Calculated properties

Compound  Symmetry  Theory  Result
Zr4Pd3PtIn8  I4/mmm  PET-OMat-S (machine-learned potential)  shear modulus (Hill average) 36.83 GPa; Young's modulus (Hill average) 98.72 GPa; highest zone-centre vibration of the computed cell 185.0 cm⁻¹; energy of mixing from ZrPdIn2 and ZrPtIn2 in the P4/mmm structure -3.524 meV/atom; Poisson's ratio (Hill average) 0.340; longitudinal speed of sound in a polycrystal 4.044 km/s
BaSn2Te3  Pmc21  GGA-PBEsol  shear modulus (Hill average) 17.14 GPa; Young's modulus (Hill average) 43.56 GPa; Poisson's ratio (Hill average) 0.271; longitudinal speed of sound in a polycrystal 2.977 km/s; transverse speed of sound in a polycrystal 1.669 km/s
La4H11F  Cm  PET-MAD-S 1.6 (machine-learned potential)  shear modulus (Hill average) 41.61 GPa; Young's modulus (Hill average) 102.4 GPa; highest zone-centre vibration of the computed cell 1239 cm⁻¹; energy of mixing from LaF3 and LaH3 in the P63/mmc structure 9.600 meV/atom; Poisson's ratio (Hill average) 0.231; longitudinal speed of sound in a polycrystal 4.938 km/s
FeCoNi2Pt4  I4/mmm  EAM (force field)  shear modulus (Hill average) 57.71 GPa; Young's modulus (Hill average) 159.1 GPa; highest zone-centre vibration of the computed cell 243.8 cm⁻¹; Poisson's ratio (Hill average) 0.378; longitudinal speed of sound in a polycrystal 4.225 km/s; transverse speed of sound in a polycrystal 1.869 km/s
HfSi2O6  C2/c  SevenNet-0 (machine-learned potential)  shear modulus (Hill average) 54.30 GPa; Young's modulus (Hill average) 137.1 GPa; Poisson's ratio (Hill average) 0.263
TaNb3Ru4  I4/mmm  MACE-MPA-0 (machine-learned potential)  shear modulus (Hill average) 60.29 GPa; Young's modulus (Hill average) 165.0 GPa; highest zone-centre vibration of the computed cell 215.1 cm⁻¹; Poisson's ratio (Hill average) 0.368; longitudinal speed of sound in a polycrystal 5.087 km/s; transverse speed of sound in a polycrystal 2.322 km/s
CaTiIr2Ge  I-4m2  PET-OMAD-S (machine-learned potential)  shear modulus (Hill average) 33.95 GPa; Young's modulus (Hill average) 94.12 GPa; elastic constant C11 151.9 GPa; elastic constant C12 118.2 GPa; elastic constant C13 123.0 GPa; elastic constant C33 240.4 GPa
Ti2Co3Ir3  R-3m  MACE-MPA-0 (machine-learned potential)  shear modulus (Hill average) 117.0 GPa; Young's modulus (Hill average) 300.9 GPa; elastic constant C11 424.8 GPa; elastic constant C12 160.0 GPa; elastic constant C13 127.5 GPa; elastic constant C33 429.4 GPa
Ta2CoRu3  R-3m  PET-OMat-S (machine-learned potential)  shear modulus (Hill average) 88.05 GPa; Young's modulus (Hill average) 236.9 GPa; highest zone-centre vibration of the computed cell 319.9 cm⁻¹; Poisson's ratio (Hill average) 0.345; longitudinal speed of sound in a polycrystal 5.257 km/s; transverse speed of sound in a polycrystal 2.557 km/s
Cu2HgSiTe3S  Cm  PET-OMAD-S (machine-learned potential)  shear modulus (Hill average) 22.16 GPa; Young's modulus (Hill average) 58.90 GPa; highest zone-centre vibration of the computed cell 436.0 cm⁻¹; energy of mixing from Cu2HgSiTe4 and Cu2HgSiS4 in the I-42m structure 16.33 meV/atom; Poisson's ratio (Hill average) 0.329; longitudinal speed of sound in a polycrystal 3.690 km/s
CrMn3Ni2  Amm2  MEAM (force field)  shear modulus (Hill average) 51.42 GPa; Young's modulus (Hill average) 139.1 GPa; highest zone-centre vibration of the computed cell 247.5 cm⁻¹; Poisson's ratio (Hill average) 0.353; longitudinal speed of sound in a polycrystal 5.401 km/s; transverse speed of sound in a polycrystal 2.574 km/s
CaMg5AlGa  C2/c  PET-OMat-S (machine-learned potential)  shear modulus (Hill average) 20.14 GPa; Young's modulus (Hill average) 51.22 GPa; highest zone-centre vibration of the computed cell 304.4 cm⁻¹; Poisson's ratio (Hill average) 0.272; longitudinal speed of sound in a polycrystal 5.319 km/s; transverse speed of sound in a polycrystal 2.977 km/s